DFT (PBEsol) gives the Σ43 (556)[1-10] symmetric tilt grain boundary in bcc W (remark: the same calculation in r2SCAN missed its lab check) a grain boundary energy of 2.554 J/m². DFT (PBEsol) gives the Σ85 (13 1 0)[001] symmetric tilt grain boundary in bcc Mo (remark: the same calculation in r2SCAN missed its lab check; may depend on the cell's size) a grain boundary energy of 1.281 J/m². DFT (PBEsol) predicts that the [11̄0] STGB Σ99(771) of fcc-Ir (remark: the same calculation in r2SCAN missed its lab check) has a grain boundary energy of 1.476 J/m². r2SCAN meta-GGA predicts that the Σ21 (541)[-111] symmetric tilt grain boundary in CsCl-type RuAl (remark: not checked against measurements) has a grain boundary energy of 1.627 J/m² and an interfacial excess volume per unit area of 0.28 Å. r2SCAN meta-GGA gives the Σ3 (7 7 1̄1)/(5̄ 5̄ 13)[11̄0] asymmetric tilt grain boundary in fcc Cu (remark: this method missed its lab check; a lower structure may exist) a grain boundary energy of 0.653 J/m² and an interfacial excess volume per unit area of 0.13 Å. r2SCAN meta-GGA predicts that the Σ41 (443)[1-10] symmetric tilt grain boundary in fcc Al (remark: this method missed its lab check) has a grain boundary energy of 0.496 J/m² and an interfacial excess volume per unit area of 0.28 Å.